Crystal, Method, Rigidity modulus [GPa], Young's modulus (Y) [GPa]
NaInSi2O6 pyroxene, r2SCAN+rVV10, 57, 147